| formula | case | functional | remark | Fermi contact coupling A<sub>iso</sub> of ¹⁷O [MHz] | ¹⁷O HFC tensor principal value of least magnitude [MHz] | principal value of A(¹⁷O) with the second-largest magnitude [MHz] | oxygen-17 principal hyperfine parameter A of largest magnitude [MHz] |
|---|---|---|---|---|---|---|---|
| amorphous InGaZnO4 (cooled at 270 K/ps) | O atom (neighbours Ga at 1.79 Å (which has 4 O), Zn at 1.91 Å (4 O), Zn at 1.92 Å (4 O); 2.41 Å from the defect) at interstitial H (charge 0; as H on metal; nearest metals Zn at 1.8 Å, Zn at 2.0 Å, In at 2.3 Å, Ga at 2.7 Å and Ga at 3.1 Å) | r²SCAN | a learned potential made the glass; this form is never the stable one in HSE06 | -31.5 | -16.4 | -16.6 | -61.6 |
| a-In–Ga–Zn–O with cation ratio In:Ga:Zn = 1:1:4 | O atom (neighbours Zn at 1.84 Å (which has 3 O), Zn at 1.94 Å (4 O), Zn at 1.95 Å (4 O); 2.95 Å from the defect) at an O vacancy (charge +1; the missing O was bonded to 1 Ga and 3 Zn; nearest metals Ga at 1.7 Å, Zn at 1.7 Å, Zn at 2.2 Å, Zn at 2.6 Å and Zn at 2.9 Å) | HSE06 on r2SCAN geometries | not checked against measurements; a learned potential made the glass; this form is never the stable one in HSE06 | -18.6 | -5.6 | -5.9 | -44.2 |
| a-In–Ga–Zn–O with cation ratio In:Ga:Zn = 3:1:2 | O atom (neighbours Ga at 1.82 Å (which has 4 O), Zn at 2.02 Å (4 O), In at 2.12 Å (5 O); 2.85 Å from the defect) at an O vacancy (charge +1; the missing O was bonded to 1 In, 1 Ga and 2 Zn; nearest metals Zn at 2.1 Å, Zn at 2.1 Å, In at 2.5 Å, Ga at 2.9 Å and Ga at 3.2 Å) | HSE06 on r2SCAN geometries | not checked against measurements; a learned potential made the glass; it may ionize in a larger cell; this form is never the stable one in HSE06 | -41.5 | -37.6 | -37.9 | -49.1 |
| non-crystalline In-Zn oxide of metal composition In:Zn = 5:1 | O atom (neighbours Zn at 1.99 Å (which has 4 O), In at 2.15 Å (6 O), In at 2.20 Å (5 O), In at 2.31 Å (6 O); 2.74 Å from the defect) at an O vacancy holding two H (charge +1; as two H on metals; the missing O was bonded to 4 In and 1 Zn; nearest metals Zn at 1.9 Å, In at 2.4 Å, In at 2.6 Å, In at 2.8 Å and In at 2.8 Å) | r²SCAN | a learned potential made the glass; the structure isn't a minimum in HSE06; this form is never the stable one in HSE06 | -12.7 | -3.0 | -3.1 | -32.2 |
| non-crystalline Ga-Zn oxide of metal composition Ga:Zn = 2:1 | O atom (neighbours Ga at 1.80 Å (which has 4 O), Zn at 1.86 Å (3 O), Zn at 1.91 Å (4 O); 2.9 Å from the defect) at interstitial H (charge 0; as H on metal; nearest metals Zn at 1.7 Å, Zn at 2.8 Å, Ga at 3.2 Å, Ga at 3.3 Å and Ga at 3.4 Å) | HSE06 on r2SCAN geometries | a learned potential made the glass; this form is never the stable one in HSE06 | -4.7 | 2.9 | 3.5 | -20.6 |
| a-In–Ga–Zn–O with cation ratio In:Ga:Zn = 3:1:1 | O atom (neighbours Ga at 1.86 Å (which has 4 O), Ga at 1.91 Å (3 O), In at 2.07 Å (5 O); 2.64 Å from the defect) at an O vacancy holding one H (charge 0; as H on metal; the missing O was bonded to 3 In and 1 Ga; nearest metals Ga at 1.6 Å, In at 2.3 Å, In at 2.5 Å, In at 3.6 Å and Ga at 3.8 Å) | r²SCAN | not checked against measurements; a learned potential made the glass; it may ionize in a larger cell; this form is never the stable one in HSE06 | -130 | -121 | -121 | -150 |
| amorphous In-Ga-Zn oxide (In:Ga:Zn = 2:1:2) | O atom (neighbours Ga at 1.88 Å (which has 3 O), In at 2.17 Å (5 O), In at 2.18 Å (6 O), Zn at 2.44 Å (6 O); 3.19 Å from the defect) at an O vacancy holding one H (charge 0; as H on metal; the missing O was bonded to 3 In and 1 Ga; nearest metals Ga at 1.8 Å, In at 2.4 Å, In at 2.5 Å, In at 2.6 Å and Ga at 3.4 Å) | r²SCAN | not checked against measurements; a learned potential made the glass; it may ionize in a larger cell; this form is never the stable one in HSE06 | -51.7 | -40.6 | -41.0 | -73.4 |
| non-crystalline Ga-Zn oxide of metal composition Ga:Zn = 5:1 | O atom (neighbours Ga at 1.83 Å (which has 4 O), Ga at 1.97 Å (5 O), Zn at 2.00 Å (3 O); 3.5 Å from the defect) at an O vacancy holding one H (charge 0; as H on metal; the missing O was bonded to 3 Ga; nearest metals Ga at 1.8 Å, Ga at 1.9 Å, Ga at 2.8 Å, Ga at 2.9 Å and Zn at 3.4 Å) | r²SCAN | not checked against measurements; a learned potential made the glass; the structure isn't a minimum in HSE06; this form is never the stable one in HSE06 | -28.8 | -23.1 | -23.1 | -40.2 |
| a-In–Ga–Zn–O with cation ratio In:Ga:Zn = 1:4:1 | O atom (neighbours Ga at 1.82 Å (which has 3 O), Ga at 1.86 Å (5 O), In at 2.11 Å (6 O); 3.04 Å from the defect) at an O vacancy (charge +1; the missing O was bonded to 1 Ga and 2 Zn; nearest metals Ga at 1.8 Å, Zn at 2.0 Å, Zn at 2.3 Å, Ga at 3.2 Å and Ga at 3.5 Å) | HSE06 on r2SCAN geometries | not checked against measurements; a learned potential made the glass; this form is never the stable one in HSE06 | -45.4 | -38.9 | -39.4 | -58.0 |
| non-crystalline Ga-Zn oxide of metal composition Ga:Zn = 1:2 | O atom (neighbours Zn at 1.89 Å (which has 3 O), Ga at 1.93 Å (4 O), Zn at 2.02 Å (4 O), Zn at 2.31 Å (5 O); 2.36 Å from the defect) at an O vacancy (charge +1; the missing O was bonded to 1 Ga and 2 Zn; nearest metals Ga at 1.8 Å, Zn at 2.1 Å, Zn at 2.3 Å, Zn at 3.2 Å and Ga at 3.4 Å) | LAK on r2SCAN geometries | not checked against measurements; a learned potential made the glass; it may ionize in a larger cell; this form is never the stable one in HSE06 | -113 | -102 | -103 | -134 |
| a-In–Ga–Zn–O with cation ratio In:Ga:Zn = 1:3:6 | O atom (neighbours Ga at 1.79 Å (which has 3 O), Ga at 1.83 Å (4 O), Zn at 2.10 Å (5 O); 3.11 Å from the defect) at an O vacancy (charge +1; the missing O was bonded to 1 Ga and 3 Zn; nearest metals Zn at 2.1 Å, Zn at 2.2 Å, Zn at 2.5 Å, Ga at 2.5 Å and Ga at 3.1 Å) | HSE06 on r2SCAN geometries | not checked against measurements; a learned potential made the glass; this form is never the stable one in HSE06 | -45.3 | -32.3 | -32.9 | -70.7 |
| non-crystalline In-Zn oxide of metal composition In:Zn = 1:3 | O atom (neighbours Zn at 1.94 Å (which has 3 O), Zn at 2.06 Å (4 O), In at 2.11 Å (5 O), In at 2.22 Å (5 O); 2.9 Å from the defect) at an O vacancy (charge +1; the missing O was bonded to 1 In and 3 Zn; nearest metals Zn at 1.9 Å, Zn at 2.0 Å, Zn at 2.4 Å, In at 2.6 Å and Zn at 3.1 Å) | HSE06 on r2SCAN geometries | not checked against measurements; a learned potential made the glass; it may ionize in a larger cell; this form is never the stable one in HSE06 | -52.0 | -46.3 | -46.3 | -63.3 |
| amorphous In-Ga-Zn oxide (In:Ga:Zn = 1:1:2) | O atom (neighbours Zn at 1.94 Å (which has 4 O), In at 2.16 Å (6 O), In at 2.21 Å (4 O), In at 2.22 Å (5 O); 2.89 Å from the defect) at an O vacancy holding two H (charge +1; as H2; the missing O was bonded to 2 In and 2 Zn; nearest metals In at 2.1 Å, Zn at 2.3 Å, In at 2.6 Å, Zn at 3.0 Å and Ga at 3.4 Å) | LAK on r2SCAN geometries | not checked against measurements; a learned potential made the glass; it may ionize in a larger cell; this form is never the stable one in HSE06 | -95.0 | -86.0 | -86.0 | -112 |
| amorphous Ga<sub>2</sub>O<sub>3</sub> | O atom (neighbours Ga at 1.87 Å (which has 4 O), Ga at 1.87 Å (4 O), Ga at 1.88 Å (3 O); 2.98 Å from the defect) at an O vacancy (charge +1; the missing O was bonded to 3 Ga; nearest metals Ga at 1.9 Å, Ga at 2.2 Å, Ga at 2.3 Å, Ga at 3.3 Å and Ga at 3.4 Å) | HSE06 on r2SCAN geometries | not checked against measurements; a learned potential made the glass; this form is never the stable one in HSE06 | -77.0 | -65.0 | -66.0 | -99.0 |
| amorphous Ga-Zn oxide (Ga:Zn = 1:1) | O atom (neighbours Ga at 1.83 Å (which has 3 O), Ga at 1.85 Å (4 O), Zn at 1.91 Å (4 O); 2.95 Å from the defect) at an O vacancy (charge +1; the missing O was bonded to 1 Ga and 2 Zn; nearest metals Ga at 1.8 Å, Zn at 2.1 Å, Zn at 2.2 Å, Ga at 2.9 Å and Ga at 3.3 Å) | LAK on r2SCAN geometries | not checked against measurements; a learned potential made the glass; this form is never the stable one in HSE06 | -104 | -95.0 | -95.0 | -123 |
| a-In–Ga–Zn–O with cation ratio In:Ga:Zn = 1:3:2 | O atom (neighbours Ga at 1.83 Å (which has 3 O), Ga at 1.83 Å (4 O), In at 2.19 Å (5 O); 3.41 Å from the defect) at an O vacancy holding one H (charge 0; as H on metal; the missing O was bonded to 1 In and 2 Ga; nearest metals Ga at 1.6 Å, Ga at 1.9 Å, In at 2.5 Å, Zn at 3.3 Å and In at 3.5 Å) | r²SCAN | not checked against measurements; a learned potential made the glass; it may ionize in a larger cell; this form is never the stable one in HSE06 | -48.0 | -37.5 | -37.8 | -68.5 |
| a-In–Ga–Zn–O with cation ratio In:Ga:Zn = 1:2:1 | O atom (neighbours Ga at 1.84 Å (which has 3 O), Zn at 2.11 Å (5 O), In at 2.17 Å (5 O), In at 2.35 Å (5 O); 2.35 Å from the defect) at an O vacancy (charge +1; the missing O was bonded to 1 In, 2 Ga and 1 Zn; nearest metals Ga at 1.9 Å, Zn at 2.0 Å, In at 2.3 Å, Ga at 2.5 Å and Ga at 3.1 Å) | LAK on r2SCAN geometries | not checked against measurements; a learned potential made the glass; this form is never the stable one in HSE06 | -69.1 | -54.7 | -54.9 | -97.6 |
| amorphous In-Ga-Zn oxide (In:Ga:Zn = 5:1:6) | O atom (neighbours Zn at 2.05 Å (which has 4 O), In at 2.30 Å (5 O), In at 2.33 Å (5 O); H at 0.972 Å; 0.97 Å from the defect) at an O vacancy holding two H (charge +1; as one H on metal and a hydroxyl; the missing O was bonded to 2 In and 1 Ga; nearest metals Ga at 1.9 Å, In at 2.4 Å, In at 2.5 Å, Zn at 3.2 Å and Zn at 3.7 Å) | r²SCAN | not checked against measurements; a learned potential made the glass; this form is never the stable one in HSE06 | -36.5 | -28.1 | -28.4 | -53.2 |
| non-crystalline In-Ga oxide of metal composition In:Ga = 1:1 | O atom (neighbours In at 2.16 Å (which has 5 O), In at 2.17 Å (4 O), In at 2.31 Å (6 O), In at 2.48 Å (6 O); 2.54 Å from the defect) at an O vacancy (charge +1; the missing O was bonded to 3 In; nearest metals In at 2.0 Å, In at 2.0 Å, In at 2.4 Å, Ga at 3.2 Å and In at 3.5 Å) | LAK on r2SCAN geometries | not checked against measurements; a learned potential made the glass; this form is never the stable one in HSE06 | -71.4 | -62.0 | -62.2 | -89.9 |
| a-In–Ga–Zn–O with cation ratio In:Ga:Zn = 3:2:1 | O atom (neighbours In at 2.11 Å (which has 5 O), In at 2.11 Å (4 O), In at 2.16 Å (6 O); 2.92 Å from the defect) at an O vacancy (charge +1; the missing O was bonded to 2 In and 1 Ga; nearest metals In at 1.8 Å, In at 2.1 Å, Ga at 2.3 Å, In at 3.0 Å and Ga at 3.4 Å) | LAK on r2SCAN geometries | not checked against measurements; a learned potential made the glass; it may ionize in a larger cell; this form is never the stable one in HSE06 | -49.8 | -37.6 | -37.7 | -74.0 |
| non-crystalline In-Ga oxide of metal composition In:Ga = 1:2 | O atom (neighbours Ga at 1.91 Å (which has 4 O), Ga at 1.91 Å (4 O), Ga at 1.94 Å (5 O); 2.4 Å from the defect) at an O vacancy holding two H (charge +1; as two H on metals; the missing O was bonded to 1 In and 2 Ga; nearest metals Ga at 1.8 Å, In at 2.4 Å, In at 3.1 Å, Ga at 3.3 Å and Ga at 3.4 Å) | r²SCAN | a learned potential made the glass; this form is never the stable one in HSE06 | -27.7 | -21.0 | -21.3 | -40.8 |
| a-In–Ga–Zn–O with cation ratio In:Ga:Zn = 2:3:1 | O atom (neighbours Ga at 2.05 Å (which has 5 O), In at 2.14 Å (5 O), In at 2.16 Å (6 O), In at 2.25 Å (4 O); 5.12 Å from the defect) at an O vacancy holding one H (charge 0; as H on metal; the missing O was bonded to 1 In and 2 Ga; nearest metals In at 2.0 Å, Zn at 2.2 Å, In at 3.1 Å, Ga at 3.2 Å and Ga at 3.2 Å) | HSE06 on r2SCAN geometries | not checked against measurements; a learned potential made the glass; this form is never the stable one in HSE06 | -70.2 | -57.6 | -57.7 | -95.2 |
| non-crystalline Ga-Zn oxide of metal composition Ga:Zn = 1:5 | O atom (neighbours Ga at 1.85 Å (which has 3 O), Ga at 1.93 Å (5 O), Zn at 2.10 Å (4 O), Zn at 2.20 Å (4 O); 2.34 Å from the defect) at an O vacancy holding one H (charge 0; as H on metal; the missing O was bonded to 1 Ga and 3 Zn; nearest metals Ga at 1.7 Å, Zn at 2.1 Å, Zn at 2.1 Å, Zn at 2.5 Å and Ga at 3.2 Å) | r²SCAN | not checked against measurements; a learned potential made the glass; this form is never the stable one in HSE06 | -57.9 | -44.5 | -44.8 | -84.4 |
| amorphous In-Zn oxide (In:Zn = 1:5) | O atom (neighbours Zn at 1.97 Å (which has 4 O), Zn at 2.04 Å (4 O), In at 2.11 Å (5 O), Zn at 2.18 Å (4 O); H at 2.18 Å; 2.18 Å from the defect) at interstitial H (charge 0; as H on metal; nearest metals Zn at 1.6 Å, Zn at 1.8 Å, In at 2.7 Å, Zn at 2.9 Å and Zn at 2.9 Å) | HSE06 on r2SCAN geometries | a learned potential made the glass; the structure isn't a minimum in HSE06; this form is never the stable one in HSE06 | -50.0 | -24.0 | -25.0 | -101 |